* pristine W(110), band of the C-H stretch of CH3 bonded to N (the lower in wavenumber of 2 such; 2 modes per cell) at the reacting site after the step SiMe3(NMe2) → SiMe3* + NMe2*, 1.1 nm² cell: rev-vdW-DF2 (remark: the product may have lower forms) mean internuclear distance r of the bonds taking part in the stretch 1.113 Å
* hydroxylated monoclinic HfO2(-111), with 2.3 terminal OH and 2.3 bridging OH per nm², band of the antisymmetric Mo-O stretch of O bonded to Hf and Mo (2 modes per cell) at the reacting site before the step O-MoO2Cl* + H2O → O-MoO2(OH)* + HCl (earlier: MoO2Cl2 binds at O-H and loses Cl as HCl), 1.3 nm² cell: r2SCAN+rVV10 mean internuclear distance r of the bonds taking part in the stretch 1.774 Å, bond-parallel Cartesian force constant k∥ between the two bonded atoms 31.4 eV/Å²
* SiO2 (amorphous, surface OH: 4.1 nm⁻²), band of the Hf-N stretch of N bonded to two C and Hf (one mode per cell) at the reacting site after the step (O)2Hf(NEtMe)2* + H2O → (O)2Hf(NEtMe)(OH)* + HNEtMe (earlier: Hf(NEtMe)4 binds at O-H and loses NEtMe as HNEtMe, then the grafted group loses NEtMe as HNEtMe to another O-H), 1.5 nm² cell: r2SCAN+rVV10 (remark: one small patch, and a learned potential made the glass; the product may have lower forms) mean internuclear distance r of the bonds taking part in the stretch 1.998 Å, bond-parallel Cartesian force constant k∥ between the two bonded atoms 20.4 eV/Å²
* Ru(0001) with hcp-site O at one-quarter-monolayer coverage in a (2×2) arrangement, band of the symmetric Ru-O stretch of O bonded to three Ru and Ti (the higher in wavenumber of 2 such; one mode per cell) at the reacting site after the step TiCl4 → TiCl3* + Cl*, 1.0 nm² cell: rev-vdW-DF2 (remark: the product may have lower forms) mean internuclear distance r of the bonds taking part in the stretch 2.194 Å
* clean Si(001)-2×1, band of the Si-H stretch of SiH bonded to B, two Si and Sn (one mode per cell) at the reacting site after the step BH3(g) → BH2* + H* (at the two atoms of one dimer (bare Si and bare Sn)), 2.4 nm² cell: rev-vdW-DF2 (remark: the product may have lower forms) mean internuclear distance r of the bonds taking part in the stretch 1.519 Å
* β-phase Si3N4 (0001) surface with areal densities of 6.0 NH2/nm² and 6.0 NH/nm², band of the Si-N stretch of NH2 bonded to Si (mixed with the motion of the slab's own bonds; rock of NH2 bonded to Si; 8 modes per cell) at the reacting site after the step N-H* + MoCl5 → N-MoCl4* + HCl, 1.5 nm² cell: rev-vdW-DF2 (remark: other bonds also changed, which the equation doesn't show; the product may have lower forms) mean internuclear distance r of the bonds taking part in the stretch 1.722 Å
* Ge(100)-(2×1):Cl with one Cl bonded to each Ge of every dimer, band of the Ge-Cl stretch of Cl bonded to Ge (8 modes per cell), 1.3 nm² cell: rev-vdW-DF2 mean internuclear distance r of the bonds taking part in the stretch 2.171 Å
* Ir(111), with a quarter layer of O in fcc hollows (2×2), band of the C-H stretch of CH bonded to two C and Ir (the lower in wavenumber of 2 such; one mode per cell) at the reacting site after the step RuCp2 → Ru(C5H5)* + C5H5*, 1.0 nm² cell: r2SCAN+rVV10 (remark: the product may have lower forms) mean internuclear distance r of the bonds taking part in the stretch 1.088 Å, bond-parallel Cartesian force constant k∥ between the two bonded atoms 31.7 eV/Å²
* Si0.5Ge0.5(100) with OH on the Si atom and H on the Ge atom of every dimer, alternating sides along the row, band of the Si-O stretch of O bonded to Mo and Si (mixed with the Mo-O stretch of O bonded to Mo and Si; bend of GeH bonded to three Si; one mode per cell) at the reacting site after the step O-H* + MoO2Cl2 → O-MoO2Cl* + HCl, 1.2 nm² cell: r2SCAN+rVV10 (remark: one random arrangement of the alloy; the product may have lower forms) mean internuclear distance r of the bonds taking part in the stretch 1.692 Å, bond-parallel Cartesian force constant k∥ between the two bonded atoms 15.2 eV/Å², fraction of the band's vibrational character from the assigned motion 32 %
* clean monoclinic ZrO2(-111) surface, band of the Mo-O stretch of O bonded to Mo and Zr (the higher in wavenumber of 2 such; one mode per cell) at the reacting site after the step MoO2Cl2 → MoO2Cl* + Cl*, 1.3 nm² cell: rev-vdW-DF2 (remark: the product may have lower forms) mean internuclear distance r of the bonds taking part in the stretch 1.733 Å
* bare Mo(110), band of the C-C stretch of CH bonded to two C and Co (the lower in wavenumber of 2 such; one mode per cell) at the reacting site after the step CoCp(CO)2 → Co(C5H5)(CO)* + CO*, 1.1 nm² cell: PBEsol (remark: the product may have lower forms) mean internuclear distance r of the bonds taking part in the stretch 1.432 Å
* bare Rh(111), band of the antisymmetric In-C stretch of CH3 bonded to In (one mode per cell) at the reacting site after the step InMe3 → InMe2* + Me*, 1.0 nm² cell: r2SCAN+rVV10 (remark: the product may have lower forms) mean internuclear distance r of the bonds taking part in the stretch 2.183 Å, bond-parallel Cartesian force constant k∥ between the two bonded atoms 7.7 eV/Å²